First-principles data

r2SCAN+rVV10 predicts that C12H10Cl2N2O2 [P-1] has an energy above hull of 356 meV/atom, a cohesive energy of 4.91 eV/atom and a density of 1.58 g/cm³.
DFT-r2SCAN gives BaCaPd2 [Amm2] a volume of 27.0 Å³/atom.
DFT-r2SCAN predicts that La3Ru2Ga7 [Cmmm] has an electrons per atom (filled shells, Ga 4s) of 1.1, a band centre from the Fermi level (filled shells, Ga 4s) of -6.52 eV, an electrons per atom (filled shells, Ga 4p) of 1.8 and a band centre from the Fermi level (filled shells, Ga 4p) of -2.75 eV.
r2SCAN+rVV10 predicts that CeTe2Br2 [C2/m] has a volume of 35.0 Å³/atom.
DFT-r2SCAN predicts that VCoPd [C2/m] has a shear modulus of 76.5 GPa, a Young's modulus of 204 GPa, a Poisson ratio of 0.33, a density of 9.28 g/cm³, a hydrostatic bulk modulus of 203 GPa and a universal anisotropy index of 0.86.
r2SCAN+rVV10 gives Sr2La4Bi3O2 [I4/mmm] a mean Bader basin volume (Sr) of 21.6 Å³, a mean Bader basin volume (La) of 24.1 Å³, a mean Bader basin volume (Bi) of 52.1 Å³ and a mean Bader basin volume (O) of 15.4 Å³.
DFT-r2SCAN gives Y2Pt3GaSi4 [P-4m2] a plasma frequency of 4.88 eV, a rms Fermi velocity of 7.30 ×10⁵ m/s, a resistivity times mean free path of 16.0 ×10⁻¹⁶ Ω m², a lowest plasma frequency of 2.68 eV, a highest plasma frequency of 5.67 eV and a resistivity times mean free path along best axis of 12.2 ×10⁻¹⁶ Ω m².
DFT-r2SCAN predicts that Hf6ZnSe2 [P-62m] has a colour CIELAB (L*) of 80, a colour CIELAB (a*) of 1, a colour CIELAB (b*) of 5 and a colour CIELAB (C*) of 5.
DFT-r2SCAN gives AcHS [P6_3/mmc] an electrons per atom (filled shells, Ac 6d) of 1.8, an electrons per atom (filled shells, Ac 5f) of 0.5, a band centre from the valence band top (filled shells, Ac 5f) of -1.51 eV, an electrons per atom (filled shells, H 1s) of 1.1, a band centre from the valence band top (filled shells, H 1s) of -1.27 eV and an electrons per atom (filled shells, S 3p) of 4.6.
r2SCAN+rVV10 gives C3H5BrCuN3S [P2_1/c] a mean Bader charge (Cu) of 0.51 e, a mean Bader charge (C) of 0.73 e, a mean Bader charge (N) of -0.98 e, a mean Bader charge (H) of 0.19 e, a mean Bader charge (S) of -0.06 e and a mean Bader charge (Br) of -0.62 e.
r2SCAN shifted to the HSE06 gap gives Na6Hf2O7 [P-1] an onset of direct absorption at 1 per μm of 4.58 eV, a calculated onset above band gap of 0.08 eV, an onset of direct absorption at 10 per μm of 5.21 eV, a direct absorption at 589 nm of 0.00 per μm and an efficiency of an ideal solar cell 0.5 μm thick by direct absorption of 0.0 %.
DFT-r2SCAN predicts that Mn4Ni15Sb [P4/mmm] has a mean Bader charge (Mn) of 0.68 e, a mean Bader charge (Ni) of -0.20 e and a mean Bader charge (Sb) of 0.32 e.
DFT-HSE06 gives Ba4YSbO8 [Cmmm] a calculated band gap of 4.70 eV.
DFT-r2SCAN predicts that Zr4InGaC2 [P-6m2] has a mean Bader basin volume (Zr) of 14.3 Å³, a mean Bader basin volume (In) of 29.1 Å³, a mean Bader basin volume (Ga) of 25.5 Å³ and a mean Bader basin volume (C) of 14.8 Å³.
r2SCAN+rVV10 gives Tl3AgS2 [C2/m] an energy above hull of 38 meV/atom, a cohesive energy of 3.04 eV/atom, a density of 7.96 g/cm³ and a formation energy with spin-orbit coupling of -0.256 eV/atom.
DFT-HSE06 predicts that Pd5SnSi [P4/mmm] has a calculated band gap of 0.00 eV.
DFT-r2SCAN gives NiCu2Al6 [Immm] a daylight through a 10 nm film of 59 %, a width of hyperbolic range of 0.00 eV and a mean interband ε2 from 800 to 2500 nm of 12.
DFT-r2SCAN predicts that Mo2Ni6Cu [P4_2/mnm] has a reflectance (450 nm) of 67 %, a reflectance (550 nm) of 65 %, a reflectance (633 nm) of 62 % and a reflectance (650 nm) of 62 %.
DFT-r2SCAN predicts that Pd3Pt3In2 [Pmmm] has a volume of 16.1 Å³/atom.
DFT-r2SCAN predicts that EuNi9In2 [P4/mbm] has a formation energy of -0.15 eV/atom.
DFT-r2SCAN predicts that CaLaPt2As2 [P-3m1] has a mean Bader charge (Ca) of 1.47 e, a mean Bader charge (La) of 1.71 e, a mean Bader charge (Pt) of -1.00 e and a mean Bader charge (As) of -0.59 e.
DFT-r2SCAN predicts that La3HfN4 [Cmmm] has a width of hyperbolic range of 0.00 eV and a mean interband ε2 from 800 to 2500 nm of 2.1.
DFT-r2SCAN predicts that CaYCo4P4 [P4/mmm] has a net magnetic moment of 0.31 μB/atom.
DFT-r2SCAN predicts that MgTi2Pd9 [P4/mmm] has a formation energy of -0.62 eV/atom.